PBEsol+DMFT gives Ti2Pt2AlSb (I-42d) a largest lasting magnetic moment of any d shell in the paramagnetic regime of 0.056 μB and a largest equal-time local magnetic moment of any d shell of 1.593 μB.
r2SCAN predicts that Al3As2Sb (I-4m2) (+2.25% biaxial strain in the (110) plane) has a (110) out-of-plane strain of -2.162 %.